{"compound": "model ruthenium native oxide, disordered RuO2 on Ru(0001), OH density 3.8 per nm²", "system": "reaction C4H12NOSi* + H* → C4H13NOSi at a full inhibitor layer of bis(dimethylamino)dimethylsilane (bound by SiMe2(NMe2)2 + H* → SiC4H12N* + C2H7N; 1.9 per nm²), 1.57 nm² cell", "method": "r2SCAN+rVV10", "remark": "one patch of a glass that a learned potential made", "dTS(H–O) of the bond formed in the reaction [Å]": 1.23, "O–H separation at the saddle point for the bond that breaks [Å]": 1.20, "O-Ru interatomic distance at the TS geometry (shorter of two bonds broken in the reaction) [Å]": 2.08, "longer of the two scissile O–Ru bond lengths in the TS geometry [Å]": 3.65, "lower limit of the transition-state imaginary frequency [1/cm]": 980, "ZPE contribution to the barrier height [eV]": -0.08}